crystal & symmetry & method & elastic tensor component C$_{11}$ [GPa] & elastic tensor component C$_{12}$ [GPa] & elastic tensor component C$_{13}$ [GPa] & elastic tensor component C$_{22}$ [GPa] & elastic tensor component C$_{23}$ [GPa] & elastic tensor component C$_{33}$ [GPa] \\
\hline
Zn3(HPO4)(SeO3)2·H2O & P-1 & r2SCAN & 86.4 & 46.7 & 41.7 & 99.7 & 45.2 & 86.0 \\